Q: What does WC give for a neutral nickel vacancy (V_Ni) in rhombohedral CoNiSi4 (space group #166) (supercell of 24 atoms)?
A: The mean density of states in a window of roughly ±0.4 eV centred on EF is 0.261 states/eV per atom.

Q: What does r2SCAN give for the rhombohedral LAO (11-20) surface (thickness t = 8.0 Å)?
A: The E_vac − E_VBM is 6.4 eV.

Q: What does r2SCAN+rVV10 give for a two-dimensional crystal of α-titanium tribromide (number of layers: 1)?
A: The largest local magnetic moment (spin contribution) is 0.892 Bohr magnetons.

Task: estimate the LDA result for the orthorhombic hafnium orthosilicate (010) surface (space group #65) (thickness t = 12.9 Å).
Answer: E_vac − E_VBM 7.5 eV

Task: estimate the PBEsol result for the trigonal InAlNSb (11-20) surface (space group #156) (thickness t = 3.9 Å).
Answer: surface energy σ 0.2 J/m²

Q: What does LDA give for a two-dimensional crystal of orthorhombic lead(II) bromide (space group #62) (2-layer)?
A: The theoretical band gap is 2.4 eV.

Task: estimate the PBEsol result for a substitutional selenium impurity at the chlorine site (Se_Cl) in alpha-cesium chloride (substitution level 1/16).
Answer: energy of substitution 3.4 eV

Q: What does optB88-vdW give for the (001) surface of MnP-type PdSi (space group Pnma) (9.1 Å film)?
A: The surface energy σ is 1.7 J/m².

Task: estimate the r2SCAN result for the tetragonal TaVRu2 (110) surface (space group #123) (thickness t = 8.3 Å).
Answer: average nearest-neighbour interatomic distance 2.569 Å, separation of the film's two opposite outermost atomic planes 6.396 Å and shortest interatomic distance 2.468 Å

Q: What does PBE give for a substitutional selenium impurity at the iodine site (Se_I) in B2 rubidium iodide (substitution level 1/16)?
A: The length of lattice vector a is 4.470 Å, the avg. dopant–NN distance (8 neighbors) is 3.805 Å and the change in average atomic volume is -1.010 %.

Task: estimate the PBE result for CaBe2P2 (space group C2/m) (remark: doubtful).
Answer: ε(0) 15

Q: What does HSE06@PBE give for the (10-10) surface of BaCl2 (space group P-62m) (13.9 Å film)?
A: The theoretical band gap is 6.1 eV.

Task: estimate the PBE+D3 result for a substitutional bismuth impurity at the silicon site (Bi_Si) (site 2 of 2) in tetragonal GeSi5N8 (space group #82) (substitution level 1/20).
Answer: M_tot per cell 1 Bohr magnetons and largest local magnetic moment (spin contribution) 0.132 Bohr magnetons

Experiment gives Pd (fcc, Fm-3m) a mean surface energy of 2.1 J/m².
Task: estimate the revPBE result for the hcp palladium (10-10) surface (space group #194) (thickness t = 9.4 Å) (remark: doubtful: it includes the strain energy of another functional's geometry).
Answer: surface energy σ 1.2 J/m²

Q: What does PBE give for the (001) surface of GeO2 (space group C2/m) (6.4 Å film)?
A: The E_vac − E_VBM is 7.5 eV.

Q: What does PBE give for a neutral silicon-on-germanium antisite (Si_Ge) in cubic V6GeSi (space group #200) (supercell of 32 atoms)?
A: The mean radial displacement of the defect's first coordination shell (positive outward) is -0.031 Å and the maximum host-atom displacement is 0.031 Å.

Q: What does PBE give for the (010) surface of TiSi (space group Cmmm) (6.3 Å film)?
A: The mean density of states in a window of roughly ±0.2 eV centred on EF is 0.773 states/eV per atom.

As measured, CdO (Fm-3m) has a mean surface energy of 0.5 J/m² (rough surface enthalpy from heat of dissolution of powder, heat of solution calorimetry).
Task: estimate the SevenNet-0 (machine-learned potential) result for the B1 cadmium(II) oxide (001) surface (thickness t = 11.8 Å).
Answer: surface energy σ 0.5 J/m²

Task: estimate the PBE result for a substitutional lead impurity at the scandium site (Pb_Sc) in tetragonal scandium orthophosphate (space group #82) (substitution level 1/4).
Answer: energy of substitution 7.6 eV

Task: estimate the PBEsol result for rhombohedral In3Al2P2As3 (space group #160).
Answer: ΔHf -0.3 eV atom⁻¹

When BaSnO3 (Pm-3m) is measured, the bulk modulus is 145.87 GPa (ceramic, 298 K, 95% dense, derived from measured E and G).
Task: estimate the RPBE+D3 result for cubic barium tin oxide.
Answer: incompressibility 126 GPa

Q: What does SevenNet-l3i5 (machine-learned potential) give for the tetragonal Al3As2Sb (100) surface (space group #119) (thickness t = 6.3 Å)?
A: The surface energy σ is 0.6 J/m².

Experimentally, bulk Sb2S3 (Pnma) has a smallest direct gap of 1.72 eV (single crystal, optical absorption).
Q: What does HSE06@PBE give for a sheet of Sb2S3 (space group R-3m) (3 layers)?
A: The theoretical lowest direct band-gap energy E_dir is 0.724 eV.

Q: What does r2SCAN give for orthorhombic SnSi2Ge (space group #42)?
A: The Debye temperature from elastic wave velocities is 349.2 K.

Q: What does PBEsol give for a neutral Cu interstitial in TaWSi2C4 (space group P3m1) (32-atom cell)?
A: The mean density of states in a window of roughly ±0.4 eV centred on EF is 0.329 states/eV per atom.

Q: What does RPBE give for a thin (101)-oriented layer of BaMn2P2 (thickness ≈ 7 Å, Sb substituted for the outermost P)?
A: The vacuum work function is 4.1 eV.

Q: What does r2SCAN give for a substitutional bismuth impurity at the tin site (Bi_Sn) in tetragonal SnSi2 (space group #119) (substitution level 1/10)?
A: The energy of substitution is 1.3 eV.

Q: What does rev-vdW-DF2 give for a two-dimensional crystal of tetragonal CuSnO2 (space group #99) (3-layer) (remark: doubtful)?
A: The mean density of states in a window of roughly ±0.2 eV centred on EF is 0.298 states/eV per atom.

Q: What does PET-MAD-S 1.6 (machine-learned potential) give for triclinic Ga4B2Sb5P (space group #1)?
A: The volume is 23 Å3/atom.

Q: What does PET-OMat-S (machine-learned potential) give for the cubic ScAuGe (110) surface (space group #216) (thickness t = 6.7 Å)?
A: The surface energy σ is 1.3 J/m².

Task: estimate the MACE-MPA-0+D3(BJ) (machine-learned potential) result for a two-dimensional crystal of 3R-tungsten disulphide (5-layer).
Answer: energy of cleavage 0.5 J/m²

Task: estimate the optB88-vdW result for monoclinic Al8As7Sb (space group #5).
Answer: theoretical max. energy gap near EF 1.367 eV and theoretical electronic gap between occupied and empty levels 1.367 eV